{"formula": "Cs2TiBrICl4", "sg": "I4mm, #107", "xc": "optB88-vdW", "electron effective mass m* [m_e]": 2.51}